Computed values

GGA-PBEsol gives Ti$_5$C$_2$N$_3$ (R-3m) (+2% biaxial strain in the (0001) plane) an electronic density of states near the Fermi level (within about 0.2 eV) of 0.302 states/eV per atom, an E$_{strain}$ of 13.96 meV atom⁻¹ and a ⟨σ$_∥$⟩ (tension positive) of 11.54 GPa.
PW91 gives ordered Cu$_3$P$_{1.5}$As$_{0.5}$ (R-3m) (remark: doubtful) an electronic density of states near the Fermi level (within about 0.2 eV) of 0.599 states/eV per atom.
GGA-PBEsol predicts that Ni$_3$GeSi (Cmcm) (+1.5% shear strain between [001] and [100]) has an electronic density of states near the Fermi level (within about 0.2 eV) of 0.401 states/eV per atom, an E$_{strain}$ of 0.933 meV atom⁻¹ and a shear component of the stress tensor of 1.653 GPa.
GGA-PBEsol gives TiV (I41/amd) (on the lattice of TiNb) (remark: doubtful) an electronic density of states near the Fermi level (within about 0.2 eV) of 2.152 states/eV per atom, a spin polarisation near the Fermi level of -14.54 % and a maximum local spin moment of 0.604 μB.